crystal	system	functional	remark	result
β-Si$_{3}$N$_{4}$(0001) surface with 6.0 NH$_{2}$ and 6.0 NH groups per nm²	surface N atom (bonded to H and Si, and to Ru of the adsorbate; accepting an H bond from N; level with the adsorbate-free surface's top heavy atom) beside the adsorbed product of the step N-H* + Ru(EtCp)2 → N-Ru(EtCp)* + EtCpH, coverage 0.67 per nm²	r2SCAN ΔSCF on r2SCAN+rVV10 geometries	its lab check passed, but had no case like this; the product may have lower forms	E$_{B}$(N 1s) (adsorbate-free surface E$_{vac}$ = 0, calibrated to one experimental line) 400.58 eV; ΔE$_{B}$(N 1s) relative to the substrate line 0.16 eV; N 1s initial-state shift vs. the substrate line 0.48 eV; final-state contribution to the N 1s core-level shift relative to the substrate peak -0.32 eV
α-cristobalite SiO2(101) with 4.9 single silanols per nm²	N atom (in C6H20HfLaN3O2; bonded to 2 C, Hf and La) of the adsorbed product of the step La-O-H* + Hf(NMe2)4 → La-O-Hf(NMe2)3* + HNMe2 (earlier: LaCp3 binds at O-H and loses Cp as CpH, then H2O replaces the grafted group's Cp with OH, releasing CpH (twice)), coverage 0.61 per nm²	r2SCAN ΔSCF on r2SCAN+rVV10 geometries	its lab check passed, but had no case like this; the product may have lower forms	E$_{B}$(N 1s) (adsorbate-free surface E$_{vac}$ = 0, calibrated to one experimental line) 403.83 eV